We ran r2SCAN+rVV10 on AlBr2F (Immm) and found that its highest zone-centre vibrational wavenumber excluding the longitudinal-optical (LO) shift is 544 1/cm, its frequency of the most intense Raman mode in the 120–400 cm⁻¹ range is 192 1/cm, its scattering efficiency S of the strongest band at Raman shifts from 120 to 400 cm⁻¹ is 224.5 10⁻⁹ per cm and steradian, its differential Raman cross-section per unit volume summed over all non-LO lines between 120 and 400 cm⁻¹ is 224.5 10⁻⁹ per cm and steradian and its area of the dominant Raman band in the 120–400 cm⁻¹ window normalised to the whole-spectrum area is 73 %. When LiFeAlSi (F4̄3m) is calculated with r2SCAN, the highest zone-centre vibrational wavenumber excluding the longitudinal-optical (LO) shift is 492 1/cm, the min. optical phonon freq. is 247 1/cm and the root-mean-square vibrational frequency is 313 1/cm. We ran r2SCAN on K₂S₂O₅ (P2₁/m) and found that its highest zone-centre vibrational wavenumber excluding the longitudinal-optical (LO) shift is 1176 1/cm, its frequency of the most intense Raman mode in the 120–400 cm⁻¹ range is 231 1/cm, its scattering efficiency S of the strongest band at Raman shifts from 120 to 400 cm⁻¹ is 188.8 10⁻⁹ per cm and steradian, its differential Raman cross-section per unit volume summed over all non-LO lines between 120 and 400 cm⁻¹ is 268.7 10⁻⁹ per cm and steradian and its area of the dominant Raman band in the 120–400 cm⁻¹ window normalised to the whole-spectrum area is 40 %. We ran r2SCAN on calcium zirconate (R3c) and found that its highest zone-centre vibrational wavenumber excluding the longitudinal-optical (LO) shift is 769 1/cm, its frequency of the most intense Raman mode in the 120–400 cm⁻¹ range is 217 1/cm, its scattering efficiency S of the strongest band at Raman shifts from 120 to 400 cm⁻¹ is 68.6 10⁻⁹ per cm and steradian, its differential Raman cross-section per unit volume summed over all non-LO lines between 120 and 400 cm⁻¹ is 246.3 10⁻⁹ per cm and steradian and its area of the dominant Raman band in the 120–400 cm⁻¹ window normalised to the whole-spectrum area is 16 %. We ran r2SCAN+rVV10 on Sn₂(BF₄)Cl₃ (P31m) and found that its highest zone-centre vibrational wavenumber excluding the longitudinal-optical (LO) shift is 1138 1/cm, its frequency of the most intense Raman mode in the 120–400 cm⁻¹ range is 239 1/cm, its scattering efficiency S of the strongest band at Raman shifts from 120 to 400 cm⁻¹ is 282.6 10⁻⁹ per cm and steradian, its differential Raman cross-section per unit volume summed over all non-LO lines between 120 and 400 cm⁻¹ is 485.0 10⁻⁹ per cm and steradian and its area of the dominant Raman band in the 120–400 cm⁻¹ window normalised to the whole-spectrum area is 38 %. We ran r2SCAN+rVV10 on NaCaAs (P4/nmm) and found that its highest zone-centre vibrational wavenumber excluding the longitudinal-optical (LO) shift is 241 1/cm, its frequency ω of the phonon with the highest Raman intensity is 95 1/cm, its scattering efficiency S of the strongest band at Raman shifts above 50 cm⁻¹ is 578.5 10⁻⁹ per cm and steradian, its combined scattering efficiency of all Raman peaks above 50 cm⁻¹ (longitudinal optical phonons omitted) is 1459.6 10⁻⁹ per cm and steradian and its area fraction of the most intense Raman band among all bands above 50 cm⁻¹ (excluding longitudinal modes) is 40 %. We ran r2SCAN on CsAlS₂ (C2/c) and found that its highest zone-centre vibrational wavenumber excluding the longitudinal-optical (LO) shift is 526 1/cm, its frequency of the most intense Raman mode in the 120–400 cm⁻¹ range is 367 1/cm, its scattering efficiency S of the strongest band at Raman shifts from 120 to 400 cm⁻¹ is 182.2 10⁻⁹ per cm and steradian, its differential Raman cross-section per unit volume summed over all non-LO lines between 120 and 400 cm⁻¹ is 358.6 10⁻⁹ per cm and steradian and its area of the dominant Raman band in the 120–400 cm⁻¹ window normalised to the whole-spectrum area is 43 %. When rubidium germanium chloride (P2₁/m) is calculated with r2SCAN+rVV10, the highest zone-centre vibrational wavenumber excluding the longitudinal-optical (LO) shift is 327 1/cm, the frequency of the most intense Raman mode in the 120–400 cm⁻¹ range is 251 1/cm, the scattering efficiency S of the strongest band at Raman shifts from 120 to 400 cm⁻¹ is 399.8 10⁻⁹ per cm and steradian, the differential Raman cross-section per unit volume summed over all non-LO lines between 120 and 400 cm⁻¹ is 814.0 10⁻⁹ per cm and steradian and the area of the dominant Raman band in the 120–400 cm⁻¹ window normalised to the whole-spectrum area is 45 %. When LiTl₂ScCl₆ (R3̄) is calculated with r2SCAN, the highest zone-centre vibrational wavenumber excluding the longitudinal-optical (LO) shift is 307 1/cm. We ran r2SCAN+rVV10 on Sr₂Y₅As₅ (R3̄m) and found that its highest zone-centre vibrational wavenumber excluding the longitudinal-optical (LO) shift is 207 1/cm, its min. optical phonon freq. is 39 1/cm and its Sr vibrational wavenumber (in phase with its own images) is 116 1/cm. When CaThTa₂O₈ (C2) is calculated with r2SCAN, the highest zone-centre vibrational wavenumber excluding the longitudinal-optical (LO) shift is 812 1/cm, the frequency of the most intense Raman mode in the 700–1400 cm⁻¹ range is 812 1/cm, the scattering efficiency S of the strongest band at Raman shifts from 700 to 1400 cm⁻¹ is 151.4 10⁻⁹ per cm and steradian, the differential Raman cross-section per unit volume summed over all non-LO lines between 700 and 1400 cm⁻¹ is 173.9 10⁻⁹ per cm and steradian and the area of the dominant Raman band in the 700–1400 cm⁻¹ window normalised to the whole-spectrum area is 20 %. We ran r2SCAN on Sc₂Zr₄Ir₃Al (P4/mbm) and found that its highest zone-centre vibrational wavenumber excluding the longitudinal-optical (LO) shift is 408 1/cm, its min. optical phonon freq. is 45 1/cm and its Sc vibrational wavenumber (in phase with its own images) is 161 1/cm. When MgNi₂H₃ (I4/mmm) is calculated with r2SCAN, the highest zone-centre vibrational wavenumber excluding the longitudinal-optical (LO) shift is 1787 1/cm, the min. optical phonon freq. is 177 1/cm and the H vibrational wavenumber (in phase with its own images) is 985 1/cm. When spinel CdIn2O4 (Fd-3m) is calculated with r2SCAN, the highest zone-centre vibrational wavenumber excluding the longitudinal-optical (LO) shift is 602 1/cm, the position of the strongest IR band is 359 1/cm, the strongest IR peak intensity normalized to the sum of all IR intensities is 83 %, the integrated intensity of the strongest infrared band is 3444 km/mol per formula unit and the volume-normalized sum of all IR mode intensities is 42.59 km/mol per Å³. We ran r2SCAN+rVV10 on Cs3SbSe4 (I-43m) and found that its highest zone-centre vibrational wavenumber excluding the longitudinal-optical (LO) shift is 238 1/cm, its frequency ω of the phonon with the highest Raman intensity is 196 1/cm, its scattering efficiency S of the strongest band at Raman shifts above 50 cm⁻¹ is 1500.7 10⁻⁹ per cm and steradian, its combined scattering efficiency of all Raman peaks above 50 cm⁻¹ (longitudinal optical phonons omitted) is 2678.4 10⁻⁹ per cm and steradian and its integrated intensity of the strongest Raman mode normalized to the total spectral area is 56 %. We ran r2SCAN on NaC8 (P6/mmm) and found that its highest zone-centre vibrational wavenumber excluding the longitudinal-optical (LO) shift is 1347 1/cm, its min. optical phonon freq. is 116 1/cm and its root-mean-square vibrational frequency is 904 1/cm. When NaAlMo2O8 (P-3m1) is calculated with r2SCAN, the highest zone-centre vibrational wavenumber excluding the longitudinal-optical (LO) shift is 1012 1/cm, the frequency of the most intense Raman mode in the 120–400 cm⁻¹ range is 377 1/cm, the scattering efficiency S of the strongest band at Raman shifts from 120 to 400 cm⁻¹ is 145.5 10⁻⁹ per cm and steradian, the differential Raman cross-section per unit volume summed over all non-LO lines between 120 and 400 cm⁻¹ is 306.7 10⁻⁹ per cm and steradian and the area of the dominant Raman band in the 120–400 cm⁻¹ window normalised to the whole-spectrum area is 21 %. We ran r2SCAN on SiS₄ (I4̄2d) and found that its highest zone-centre vibrational wavenumber excluding the longitudinal-optical (LO) shift is 636 1/cm, its scattering efficiency S of the strongest band at Raman shifts from 120 to 400 cm⁻¹ is 47.6 10⁻⁹ per cm and steradian, its differential Raman cross-section per unit volume summed over all non-LO lines between 120 and 400 cm⁻¹ is 133.6 10⁻⁹ per cm and steradian and its area of the dominant Raman band in the 120–400 cm⁻¹ window normalised to the whole-spectrum area is 1 %. When SrPt₂As₂ (P4/nmm) is calculated with r2SCAN+rVV10, the highest zone-centre vibrational wavenumber excluding the longitudinal-optical (LO) shift is 214 1/cm and the min. optical phonon freq. is -56 1/cm. When Ca122 (I4/mmm) is calculated with r2SCAN, the highest zone-centre vibrational wavenumber excluding the longitudinal-optical (LO) shift is 266 1/cm, the min. optical phonon freq. is 109 1/cm and the Ca vibrational wavenumber (in phase with its own images) is 111 1/cm. When NiPS (Pmn21) is calculated with r2SCAN, the highest zone-centre vibrational wavenumber excluding the longitudinal-optical (LO) shift is 447 1/cm, the min. optical phonon freq. is 154 1/cm and the root-mean-square vibrational frequency is 268 1/cm. When cubic lanthanum oxyfluoride (F4̄3m) is calculated with r2SCAN, the highest zone-centre vibrational wavenumber excluding the longitudinal-optical (LO) shift is 358 1/cm, the frequency of the most intense Raman mode in the 120–400 cm⁻¹ range is 231 1/cm, the scattering efficiency S of the strongest band at Raman shifts from 120 to 400 cm⁻¹ is 220.0 10⁻⁹ per cm and steradian, the differential Raman cross-section per unit volume summed over all non-LO lines between 120 and 400 cm⁻¹ is 402.0 10⁻⁹ per cm and steradian and the area of the dominant Raman band in the 120–400 cm⁻¹ window normalised to the whole-spectrum area is 55 %. When rubidium hexafluorohafnate (Fm3̄m) is calculated with r2SCAN, the highest zone-centre vibrational wavenumber excluding the longitudinal-optical (LO) shift is 595 1/cm. We ran r2SCAN on LiSrH₂I (P4mm) and found that its highest zone-centre vibrational wavenumber excluding the longitudinal-optical (LO) shift is 977 1/cm, its position of the strongest IR band is 559 1/cm, its strongest IR peak intensity normalized to the sum of all IR intensities is 48 %, its integrated intensity of the strongest infrared band is 2889 km/mol per formula unit and its volume-normalized sum of all IR mode intensities is 54.67 km/mol per Å³. We ran r2SCAN on Ca₂ReH₆ (Fm3̄m) and found that its highest zone-centre vibrational wavenumber excluding the longitudinal-optical (LO) shift is 1882 1/cm, its min. optical phonon freq. is 161 1/cm and its H vibrational wavenumber (in phase with its own images) is 1128 1/cm. When RaGaSiH (P3m1) is calculated with r2SCAN, the highest zone-centre vibrational wavenumber excluding the longitudinal-optical (LO) shift is 1210 1/cm, the strongest IR peak intensity normalized to the sum of all IR intensities is 45 %, the integrated intensity of the strongest infrared band is 3747 km/mol per formula unit and the volume-normalized sum of all IR mode intensities is 94.96 km/mol per Å³. We ran r2SCAN on Cs₂RbBiF₆ (P2₁/c) and found that its highest zone-centre vibrational wavenumber excluding the longitudinal-optical (LO) shift is 437 1/cm, its frequency of the most intense Raman mode in the 120–400 cm⁻¹ range is 166 1/cm, its scattering efficiency S of the strongest band at Raman shifts from 120 to 400 cm⁻¹ is 13.8 10⁻⁹ per cm and steradian, its differential Raman cross-section per unit volume summed over all non-LO lines between 120 and 400 cm⁻¹ is 50.0 10⁻⁹ per cm and steradian and its area of the dominant Raman band in the 120–400 cm⁻¹ window normalised to the whole-spectrum area is 15 %. When CsRbSeO₄ (C2/m) is calculated with r2SCAN, the highest zone-centre vibrational wavenumber excluding the longitudinal-optical (LO) shift is 858 1/cm, the position of the strongest IR band is 855 1/cm, the strongest IR peak intensity normalized to the sum of all IR intensities is 24 %, the integrated intensity of the strongest infrared band is 493 km/mol per formula unit and the volume-normalized sum of all IR mode intensities is 14.33 km/mol per Å³. We ran r2SCAN on NaCo(CO₃)₂ (R3̄) and found that its highest zone-centre vibrational wavenumber excluding the longitudinal-optical (LO) shift is 1435 1/cm, its position of the strongest IR band is 1378 1/cm, its strongest IR peak intensity normalized to the sum of all IR intensities is 86 %, its integrated intensity of the strongest infrared band is 8202 km/mol per formula unit and its volume-normalized sum of all IR mode intensities is 98.90 km/mol per Å³. We ran r2SCAN on BaAl₄ (I4/mmm) and found that its highest zone-centre vibrational wavenumber excluding the longitudinal-optical (LO) shift is 333 1/cm, its min. optical phonon freq. is 76 1/cm and its Ba vibrational wavenumber (in phase with its own images) is 88 1/cm. We ran r2SCAN+rVV10 on Cs₂SrH₂F₂ (I4/mmm) and found that its highest zone-centre vibrational wavenumber excluding the longitudinal-optical (LO) shift is 1210 1/cm, its strongest IR peak intensity normalized to the sum of all IR intensities is 35 %, its integrated intensity of the strongest infrared band is 2158 km/mol per formula unit and its volume-normalized sum of all IR mode intensities is 37.14 km/mol per Å³. We ran r2SCAN on NbIO₆ (R3̄) and found that its highest zone-centre vibrational wavenumber excluding the longitudinal-optical (LO) shift is 909 1/cm, its frequency ω of the phonon with the highest Raman intensity is 266 1/cm, its scattering efficiency S of the strongest band at Raman shifts above 50 cm⁻¹ is 1638.3 10⁻⁹ per cm and steradian, its combined scattering efficiency of all Raman peaks above 50 cm⁻¹ (longitudinal optical phonons omitted) is 3007.5 10⁻⁹ per cm and steradian and its area fraction of the most intense Raman band among all bands above 50 cm⁻¹ (excluding longitudinal modes) is 54 %.